PET-MAD-S 1.6 (machine-learned potential) predicts that the SrAg2SbAs(100) surface (space group P4/nmm, No. 129) (6.9 Å thin film) has a surface energy σ of 0.6 J m-2. DFT-PBEsol gives the point defect V_In^{×} (next to 2 N) in In3NPAs (space group Cm, No. 8) (36-site supercell) (remark: doubtful) a net spin magnetisation per cell of 0.389 μB and a largest local spin magnetic moment μ_spin of 0.095 μB. DFT (LDA) predicts that the point defect F_i^{×} in SnGe2 (space group Pmm2, No. 25) (24-site supercell) has a density of states within about 0.4 eV of the Fermi energy of 0.130 states/eV per atom. DFT (r2SCAN) gives a thin film exposing the (0001) face of Ti3Mo2 (approx. thickness: 9 Å, orientation: {111} (parent cubic basis), substitution: V for outermost Ti) (remark: doubtful) a magnetic moment of 0.4 μB per atom. DFT-PBEsol gives the point defect Ga_In (site 1 of 6) in In6AlP6As (space group R3m, No. 160) (1 in every 18 substituted) (remark: doubtful: it relaxed to a cell whose proportions differ from the given one's by over 8%) a theoretical largest gap near EF of 0.423 eV and a theoretical energy gap between occupied and unoccupied states of 0.423 eV. PBE0 gives ZrTi3Ni4Ge4 (space group P-43m, No. 215) a speed of sound (shear waves, polycrystal) of 3.691 km s⁻¹ and a Debye temperature derived from elastic moduli of 493.2 K. AM05 gives La2Sc4As2S (space group Cm, No. 8) a density of states within about 0.4 eV of the Fermi energy of 1.032 states/eV per atom. hybrid DFT (HSE06) predicts that the KAsF6(001) surface (space group C2/m, No. 12) (4.2 Å thin film) has a surface energy σ of 0.0 J m-2. DFT-PBEsol gives the point defect Co_Pd in SrPd4In (space group F-43m, No. 216) (1 in every 16 substituted) a density of states within about 0.4 eV of the Fermi energy of 0.548 states/eV per atom, a spin polarisation of the electronic states near the Fermi level of -23.68 %, a net spin magnetisation per cell of 2.176 μB and a largest local spin magnetic moment μ_spin of 1.712 μB. hybrid DFT (HSE06) gives a thin film exposing the (0001) face of TaRh3 (thickness ≈ 11 Å, Cu substituted for the outermost Rh) a theoretical bandgap of 0.0 eV. DFT-PBEsol gives the (010) surface of In4AlP4Sb (space group Imm2) (8.4 Å film) an ionization energy of 4.7 eV. BEEF-vdW predicts that a (110) film of PtAg (about 8 Å thick ({100} on the underlying cubic axes), with Cd for the outermost Ag) (remark: doubtful) has a workfunction of 4.8 eV. DFT (r2SCAN) predicts that the point defect V_Si^{×} (next to 2 Ge and 2 Si) in SiGe (space group P21/m, No. 11) (supercell of 48 atoms, under germanium-rich conditions) has a defect formation energy of 2.9 eV. r2SCAN+SOC predicts that Mo substituting for Ir (site 2 of 2) in TaIr (space group Pmma) (1 in 12) (remark: doubtful: the cell, or its vacuum, may be too small for this result) has a density of states within about 0.4 eV of the Fermi energy of 0.689 states/eV per atom. DFT-PBEsol predicts that the Tl4InI5(010) surface (space group Immm, No. 71) (6.9 Å thin film) has a surface energy σ of 0.1 J m-2. PET-OMAD-S (machine-learned potential) predicts that Mg12RhIn3 (space group P4/mmm, No. 123) has a bulk elastic modulus of 43 GPa.